transition state for nitrogen diffusion into stepped iridium(211), N loading 9.6 atoms/nm² (7 per cell), one atom—the most weakly bound—between its preferred sites ≤ 2.15 Å and 2.15–4.3 Å deep, rest of the layer on the surface / rev-vdW-DF2 / height of N above the clean surface's top atoms: -1.96 Å / distance from N to the nearest Ir: 1.85 Å / distance from N to the nearest other N of the layer: 3.59 Å / Bader charge of N: -0.72 e
subsurface interstitial O beneath the Mo/Si-terminated tetragonal MoSi2(110) surface, most favorable subsurface site in the 2.15–4.3 Å depth range for the most weakly adsorbed atom at a coverage of 9.3 O atoms per nm² (5 per supercell), the rest left on the surface / rev-vdW-DF2 / vibrational frequency of O in the fixed host (lowest of three modes): 284 cm⁻¹ / vibrational frequency of O in the fixed host (middle of three modes): 375 cm⁻¹ / vibrational frequency of O in the fixed host (highest of three modes): 644 cm⁻¹
wurtzite gallium mononitride, Sn–vacancy defect pair (SnGa–VN), charge +1, spin 1/2, about C1 symmetry, nucleus: Ga with 4 N at 1.93 to 1.95 Å, 3.13 Å from the atom with the most spin / DFT-HSE06 (remark: the isotropic part lacks core polarization) / principal ⁶⁹Ga hyperfine value (smallest in size): 48.1 MHz / principal ⁶⁹Ga hyperfine value (middle in size): 48.2 MHz / principal ⁶⁹Ga hyperfine value (largest in size): 56.2 MHz
(100)-oriented HfF4 surface, ligand transfer F* + HCOOH → HCOO* + HF, which hands HCOO to a top Hf atom (originally bonded to 6 F), 1.52 nm² surface cell / RPBE//r²SCAN+rVV10 (remark: not checked against measurements; the product has a lower form) / reaction energy (from the separated reactants to the separated products): 0.71 eV / desorption energy of the gaseous product: 0.42 eV
m-zirconium(IV) oxide, Ga–N defect pair (GaZr–NO), charge +3, spin 1/2, on the O site with 3 Zr at a mean 2.09 Å, about C1 symmetry, nucleus: Ga with 4 O at 1.86 to 1.97 Å and 1 N at 1.94 Å, part of the defect, 1.94 Å from the atom with the most spin / DD-PBE0 on HSE06 geometries (remark: the isotropic part lacks core polarization) / isotropic ⁶⁹Ga hyperfine coupling a: 103 MHz / axial ⁶⁹Ga hyperfine coupling b (A∥ = a + 2b): 11.5 MHz
hexagonal La2O3 (P-3m1), Al on La's site next to Y on La's site, charge 0, C1 but nearly Cs symmetry, local vibrational mode: the 3rd highest of 4 / HSE06 at r²SCAN's lattice (remark: its lab check passed, but had no case like this) / harmonic wavenumber: 653 cm-1
monoclinic hafnium(IV) oxide (#14), Lu–Nb defect pair (LuHf–NbHf), charge -1, spin 1/2, about C1 symmetry, nucleus: O with 3 Hf at 2.11 to 2.27 Å and 1 Nb at 2.21 Å, 2.21 Å from the atom with the most spin / r²SCAN on HSE06 geometries (remark: in a test radical the isotropic part was over 25% off the all-electron value) / isotropic ¹⁷O hyperfine coupling a: -2.53 MHz / axial ¹⁷O hyperfine coupling b (A∥ = a + 2b): -3.29 MHz
the aqueous oxidation of the Si-Si bond of SiF3-SiH2PH2 (a cluster model of phosphorus-doped silicon) by peracetic acid, 3 further explicit waters, etchant at 1 mol/L, multistep oxidation / ωB97M-V/SMD//B3LYP-D4 (remark: this method missed its lab check; the change with temperature is unreliable) / Gibbs energy barrier at 80 °C (largest rise from the reactants or any minimum reached first): 63.9 kJ/mol / log10 of the Eyring rate per bond in s⁻¹ (80 °C, 1 mol/L of etchant): 3.4
SiHCl3 on NbSi2(10-12) with Si termination and an F precoverage of 16.3 per nm², surface cell area 1.53 nm² / RPBE//rev-vdW-DF2 (remark: the same calculation in rev-vdW-DF2 missed its lab check on clean surfaces; the surface itself rearranges; an adsorbed state may be short-lived; the layer has a lower arrangement that the search missed; may include a further rebuilding of the surface) / change in adsorption energy from the clean surface (positive if weaker): -0.06 eV
La on Ta's site in amorphous Ta75Si25, mean over sites / DFT-r2SCAN (remark: not checked against measurements; a learned potential made the glass) / substitution energy (against bulk La and bulk Ta): 3.15 eV
argutite (germanium(IV) oxide), Al–vacancy defect pair (AlGe–VO), charge 0, spin 1/2, about C2v symmetry, nucleus: Ge with 6 O at 1.87 to 1.91 Å, 3.42 Å from the atom with the most spin, mean of 4 alike / DFT-HSE06 (remark: this charge is never the stable one; the isotropic part lacks core polarization) / isotropic ⁷³Ge hyperfine coupling a: -12.3 MHz / axial ⁷³Ge hyperfine coupling b (A∥ = a + 2b): -0.30 MHz
amorphous Si2N2O with 1.7 NH2, 3.4 OH and 3.4 NH per nm², etch step (*O)Si(OH)3 + H2O(g) → *OH + Si(OH)4(g) (H2O breaking the last Si-O back bond, with a neighbouring group of the surface as the proton's relay; once the site has reacted with 2 H2O), at the Si that starts bonded to O at 1.62, O at 1.62, O at 1.63 and O at 1.63 Å, whose 1.62 Å bond breaks, 1.18 nm² cell / HSE06-D3(BJ)//r²SCAN+rVV10 (remark: not checked against measurements; its edge-sharing tetrahedra may be unusually reactive; one patch of a glass that a learned potential made; one site of one small amorphous model; the surface is metastable, as it has a lower form) / reaction energy (from the separated reactants to the separated products): 1.05 eV / reaction energy (from the separated reactants to the adsorbed products, before desorption): -0.15 eV / desorption energy of the gaseous product: 1.20 eV
bare 4H-SiC(11-20), surface Si atom (bonded to 3 C, and to C and Zn of the adsorbate; 0.1 Å below the adsorbate-free surface's top heavy atom) beside reacted ZnEt2 (split into C2H5Zn (on C and Si) and C2H5 (on Si)), coverage 0.93 per nm² / HSE06 ΔSCF on r²SCAN+rVV10 geometries (remark: its lab check passed, but had no case like this; other products may be lower) / core-level Si 2p3/2 binding energy (from the vacuum level of the adsorbate-free surface, calibrated to one measured line): 105.62 eV / core-level Si 2p3/2 binding-energy shift (relative to the substrate's own line): 0.06 eV
wurtzite aluminium nitride (#186), Sb at the N position (SbN), charge +2, spin 1, about Cs symmetry, nucleus: Al with 3 N at 1.83 to 1.86 Å and 1 Sb at 2.48 Å, 2.48 Å from the atom with the most spin, mean of 2 alike / DFT-HSE06 (remark: the isotropic part lacks core polarization) / isotropic ²⁷Al hyperfine coupling a: 0.76 MHz / axial ²⁷Al hyperfine coupling b (A∥ = a + 2b): 5.85 MHz
Al0.25Ga0.75N/Si3N4 heterostructure formed on the polar surfaces of Al0.25Ga0.75N, N atom (bonded to 2 Si at 1.72 to 1.76 Å and 1 Ga at 1.97 Å; 0.0 Å from the defect's centre; 1.3 Å into the amorphous Si3N4 from the interface at the metal face (0001) of Al0.25Ga0.75N) at an N dangling bond (backed by two Si and one Ga) (charge +1; 1.3 Å into the amorphous Si3N4 from the interface at the metal face (0001) of Al0.25Ga0.75N) in a stack / r²SCAN ΔSCF on HSE06 geometries (remark: atoms' shifts narrowly missed their lab check; one small model of the interface; includes a wider rearrangement of the stack) / core-level N 1s binding-energy shift (relative to the same atom without the defect): -1.04 eV
copper (#225), Mn_Cu–S_Cu defect pair, 3.60 Å pair in a 108-site cell, parent sites 3.57 Å apart, 4 host atoms common to both first shells / DFT-r2SCAN (remark: this method missed its lab check on indium's pairs in Cu and Ag) / binding energy (positive if they attract): -0.049 eV